Formula  Symmetry  Case  Functional  Remark  Result
IrPt8(100) surface  I4/mmm  8.3 Å film  v2-sregTM  -  DOS within ~0.2 eV of EF 1.907 states/eV per atom
ZrRh5In4(110) surface  P4/mmm  9.2 Å film  HSE06  -  DOS within ~0.2 eV of EF 0.341 states/eV per atom
MgSc4Ag5  P4/mmm  -  r2SCAN  -  DOS within ~0.2 eV of EF 0.703 states/eV per atom
RuPtNi3Al5(110) surface  P4mm  4.2 Å film  PBEsol  doubtful  DOS within ~0.2 eV of EF 0.618 states/eV per atom
TaNi2Al5(100) surface  I4/mmm  9.8 Å film  r²SCAN+rVV10  -  DOS within ~0.2 eV of EF 0.325 states/eV per atom
PdNi2P  -  (010) film, about 8 Å thick (on the ordered crystal's own axes), with Rh for the outermost Pd  PBEsol  -  DOS within ~0.2 eV of EF 0.733 states/eV per atom
Ba2Ag3In6  P-62m  (10-10) surface, 14.9 Å film  PBEsol  -  DOS within ~0.2 eV of EF 0.386 states/eV per atom
Rb4Hg2O(010) surface  C2/m  10.6 Å film  PBEsol  -  DOS within ~0.2 eV of EF 0.514 states/eV per atom
Y2AgSe(110) surface  Cmcm  7.8 Å film  HSE06  -  DOS within ~0.2 eV of EF 0.602 states/eV per atom
PdCuZnAl  P4mm  -  TASK  -  DOS within ~0.2 eV of EF 0.252 states/eV per atom; ⟨vF⟩ 11.46 10⁵ m/s
RuIr2Co2  -  (0001)-oriented film, about 10 Å thick (on the ordered crystal's own axes), with Ag for the outermost Ir  PBEsol+SOC  -  DOS within ~0.2 eV of EF 1.019 states/eV per atom; max. atomic spin moment ms 1.199 μ_B; largest single-atom μ_orb (magnitude) 0.076 μ_B
Pd8AuSn2(001) surface  C2/m  12.1 Å film  PBEsol  -  DOS within ~0.2 eV of EF 0.635 states/eV per atom
YRuSn2  -  (001)-oriented film, about 11 Å thick (on the ordered crystal's own axes), with Pb for the outermost Sn  PBEsol  -  DOS within ~0.2 eV of EF 0.626 states/eV per atom
LaFeSn3  I4mm  -  HSE06  -  DOS within ~0.2 eV of EF 0.361 states/eV per atom
Ti8Si(100) surface  I4/mmm  8.6 Å film  PBEsol  -  DOS within ~0.2 eV of EF 1.323 states/eV per atom
Ir5InAl4(110) surface  P4/mmm  8.4 Å film  r2SCAN  -  DOS within ~0.2 eV of EF 0.414 states/eV per atom
MgLaNi2P2(11-20) surface  P-3m1  5.9 Å film  r²SCAN+rVV10  -  DOS within ~0.2 eV of EF 0.504 states/eV per atom
TaRuCo2  I4/mmm  -  LDA  -  DOS within ~0.2 eV of EF 0.810 states/eV per atom; ⟨vF⟩ 3.077 10⁵ m/s
YIrSi3(100) surface  I4mm  4.2 Å film  r2SCAN  -  DOS within ~0.2 eV of EF 0.566 states/eV per atom
V4Rh  C2/m  (001) surface, 15.7 Å film  PBEsol  -  DOS within ~0.2 eV of EF 1.060 states/eV per atom
CaPd4In2  -  (100)-oriented film, about 8 Å thick (on the ordered crystal's own axes)  HISS  doubtful  DOS within ~0.2 eV of EF 0.339 states/eV per atom
TaSn2S4Se2  Cm  ultrathin sheet, 2 layers  HSE06+D3(BJ)  doubtful: the cells may differ in a second way, such as a distortion that only some of them made, so their differences needn't come from the stated change  DOS within ~0.2 eV of EF 0.146 states/eV per atom
Y6GaTe5  C2/m  (010) surface, 12.8 Å film  PBEsol  -  DOS within ~0.2 eV of EF 0.586 states/eV per atom
Sc5GeTe5(100) surface  C2/m  12.1 Å film  HISS  -  DOS within ~0.2 eV of EF 0.303 states/eV per atom
Ni2CuIn2  P3m1  -  TASK  -  DOS within ~0.2 eV of EF 0.525 states/eV per atom
Nb4V2C3(10-10) surface  P31m  18.2 Å film  r2SCAN  -  DOS within ~0.2 eV of EF 0.537 states/eV per atom
CuNi3Sn2Sb(010) surface  Cm  6.0 Å film  PBEsol  -  DOS within ~0.2 eV of EF 0.647 states/eV per atom
Co3Zn(10-10) surface  R-3m  5.1 Å film  PBEsol  -  DOS within ~0.2 eV of EF 1.117 states/eV per atom; spin polarization near the Fermi level -61.86 %; max. atomic spin moment ms 1.838 μ_B
YbRu2Si2  I4/mmm  (100) surface, 4.1 Å film  r2SCAN  doubtful  DOS within ~0.2 eV of EF 1.243 states/eV per atom
MgRuCoSi  F-43m  -  LDA  -  DOS within ~0.2 eV of EF 0.588 states/eV per atom; ⟨vF⟩ 4.270 10⁵ m/s
Ba2SrGa  P4/mmm  (110) surface, 5.8 Å film  HSE06  -  DOS within ~0.2 eV of EF 0.909 states/eV per atom
NbIrCo(10-10) surface  P63/mmc  10.9 Å film  r2SCAN  -  DOS within ~0.2 eV of EF 0.703 states/eV per atom